First-principles data

When the reaction Co(CO)3(NO)(g) + 2/3 Si3H8(g) → CoSi2(s) + 3 CO(g) + 8/3 H2(g) + NO(g) is calculated with optB88-vdW//rev-vdW-DF2 (remark: this method missed its lab check, putting depositions too far uphill), the ΔE_elec of reaction is 2.16 eV, the Gibbs free energy change at 200 °C for gaseous reactants and products each at 1 bar is -0.99 eV, the Gibbs free energy change at 300 °C for gaseous reactants and products each at 1 bar is -1.58 eV and the Gibbs free energy change at 400 °C for gaseous reactants and products each at 1 bar is -2.16 eV.